DFT results

InGaZnO4 in the amorphous state, O atom (bonded to 1 In, 1 Ga and 2 Zn; 2.84 Å from the defect) at an O vacancy (charge +2; the missing O was bonded to 1 In, 1 Ga and 2 Zn; nearest metals Ga at 2.0 Å, Zn at 2.1 Å, Zn at 2.2 Å, In at 2.4 Å and Ga at 3.5 Å) by r²SCAN (remark: not checked against measurements; a learned potential made the glass; without the cell's charged background, about 0.2 eV higher per unit of positive charge; with the core hole its sign may differ) → initial-state oxygen 1s core-electron binding energy minus its mean value in the film without defects 0.53 eV, O 1s BE shift (initial state only, same atom, defective minus pristine) 0.51 eV